| crystal | space group | system | method | strain energy [meV atom⁻¹] | half-trace of the in-plane stress tensor (compression negative) [GPa] |
|---|---|---|---|---|---|
| RuCoNiAl3 | P4mm | +1% biaxial strain in the (001) plane | r2SCAN meta-GGA | 2.723 | 3.466 |